[r2SCAN+rVV10] ordered In0.5Ga0.5S0.5Se0.5 [#12] (remark: without LO-TO splitting): maximum zone-center phonon frequency (no LO-TO splitting) = 314 cm⁻¹
[r²SCAN] La3O2S [P-3m1], on the lattice of La3N2S: ρph(300 K) in the ab plane = 68.39 μΩ cm, ρc (phonon-limited, 300 K) = 38.99 μΩ cm, λep = 0.695, conduction-electron mean free path at 300 K = 3.855 nm
[PET-OMAD-S (machine-learned potential)] Pb5Si3 [#8]: Voigt–Reuss–Hill shear modulus = 14.92 GPa, VRH-averaged elastic modulus E = 39.63 GPa, polycrystalline Poisson's ratio ν (Hill average) = 0.328, longitudinal sound velocity vl (polycrystalline) = 2.845 km/s, S-wave velocity of the polycrystalline material = 1.439 km/s, Debye temperature (elastic) = 150.9 K
[LDA] ordered EuS0.25Se0.5Te0.25 [#65]: calculated electronic band gap = 0.0 eV